Zr3Ti3Ge2Si (P31m), neutral Ge vacancy, 27-atom cell, from the pure elements / PBEsol / energy of formation: 4.33 eV